DFT results

Co2NiGe2 (R3m), -0.8% [11-20] uniaxial strain | r2SCAN (remark: without LO-TO splitting) | highest zone-center phonon 283 cm⁻¹
NbIn2 (P4/mmm) | r2SCAN | calculated band gap 0.00 eV
Au2AgGa2 (P-3m1) | HISS (remark: doubtful: it relaxed to a cell whose proportions differ from the given one's by over 8%; without LO-TO splitting) | highest zone-center phonon 233 cm⁻¹
alpha-SnS | r2SCAN | elastic Debye temperature 212.0 K; vs measured: Debye temperature 270 K (orthorhombic, 80 K)
Mg4ZnO5 (I4/mmm), under 6 GPa | HSE06+BSE | binding energy of the lowest direct exciton 0.462 eV | energy of the lowest bright exciton 5.456 eV | refractive index at 589 nm with excitons 1.859
MgBeSe2 (Pmc21) | r2SCAN | volume 21.5 Å³ per atom
CoCuIn3 (P3m1) | PBEsol | volume 17.8 Å³ per atom
Ti3N2 (R-3c) | r2SCAN | phonon-limited resistivity at 300 K 44.2 μΩ cm
InGa2B2As5 (R3m) | PET-OMat-S (machine-learned potential) | volume 20.7 Å³ per atom
Ta4NbMo (Amm2) | PBEsol | calculated band gap 0.00 eV
CTe2 (Ibam) | optB88-vdW | volume 33.8 Å³ per atom
NiPtF6 (R-3), ε_biax = -1.5% in the (10-10) plane | HSE06 | magnetic moment 0.25 μB per atom; vs measured: unstrained NiPtF6 (LiSbF6 type, R-3): saturation moment per atom 0.136 μB (4.2 K, magnetization vs 1/H)
Mo2Ru3Al2Rh (Amm2) | r²SCAN+SOC | formation energy -0.25 eV per atom
TiCu2 (P6/mmm) | r2SCAN | lattice constant a 4.218 Å | lattice constant c 2.528 Å | density 7.458 g/cm³ | mean distance to the nearest neighbour 2.466 Å | mean distance from Cu to its 11 nearest neighbours 2.620 Å
HfZr2SiC4 (P3m1), +0.75% biaxial strain in the (11-20) plane | PBEsol (remark: doubtful) | mean electronic relative permittivity 15.43 | long-wavelength refractive index (mean over directions) 3.928
Cd3ZnHgSe4Te (Cm) | r2SCAN | volume 28.8 Å³ per atom
Sc4InGeC2 (P-6m2) | r²SCAN-L | volume 17.6 Å³ per atom
SrZnWO5 (C2/c) | HISS | calculated smallest direct gap 4.840 eV | shear modulus (Hill average) 43.28 GPa | Young's modulus (Hill average) 115.2 GPa | Poisson's ratio (Hill average) 0.331 | longitudinal speed of sound in a polycrystal 5.175 km/s | transverse speed of sound in a polycrystal 2.601 km/s
CsMg4Bi3 (P4/mmm) | r2SCAN (remark: doubtful) | mean electronic relative permittivity 8.964 | long-wavelength refractive index (mean over directions) 2.994
Nb3CrC4 (Pm-3m) | r2SCAN (remark: doubtful) | energy of mixing from NbC and CrC in the Fm-3m structure 11.95 meV/atom
ScPt2 (I4/mmm) | PBEsol | resistivity times mean free path, ρλ (in the basal plane) 16.10 10⁻¹⁶ Ω m² | resistivity times mean free path, ρλ (along c) 7.996 10⁻¹⁶ Ω m²
Cu2AlGaSTe3 (P1) | PET-MAD-S 1.6 (machine-learned potential) | shear modulus (Hill average) 26.54 GPa | Young's modulus (Hill average) 69.05 GPa | highest zone-centre vibration of the computed cell 380.5 cm⁻¹ | energy of mixing from Cu2Al2STe3 and Cu2Ga2STe3 in the C2 structure -0.216 meV/atom | Poisson's ratio (Hill average) 0.301 | longitudinal speed of sound in a polycrystal 4.183 km/s
Hg2Cd3SSe4 (Imm2) | HSE06 | calculated band gap 0.80 eV
Mo2Ru3Al (Cmmm), constrained to the Nb2Ru3Al lattice | HSE06 | density of states within about 0.2 eV of the Fermi level 0.634 states/eV per atom
TiSi2C3 (P3m1), under 15 GPa | evGW0@r²SCAN | calculated smallest direct gap 1.963 eV
PdSe2Br2Cl4 (P-1), under 6 GPa | PET-OMAD-S+D3(BJ) (machine-learned potential) (remark: doubtful: the cells may differ in a second way, such as a distortion that only some of them made, so their differences needn't come from the stated change) | lowest optical phonon at the zone centre (negative if imaginary) 55.49 cm⁻¹
BaCaPd2Al4 (Amm2) | BEEF-vdW | density of states within about 0.2 eV of the Fermi level 0.403 states/eV per atom
MgHgSi2Sb4 (I-4) | r2SCAN | electron effective mass 0.06 electron masses
BaAg2Zn (R-3m) | rev-vdW-DF2 | formation energy -0.23 eV per atom
Ni4GaAl3 (P4/mmm) | PBEsol+DMFT | largest lasting moment of a d shell in the paramagnet 0.044 μB | largest instantaneous moment of a d shell 0.942 μB | mass enhancement of the quasiparticles 1.165
LiRh2Ga (Fm-3m), on the lattice of LiRh2Al | r2SCAN | mean distance to the nearest neighbour 2.542 Å | mean distance from the Ga site to its 8 nearest neighbours 2.542 Å
Cu3Sc2AlO6 (C2/m) | PBEsol | bulk modulus 157 GPa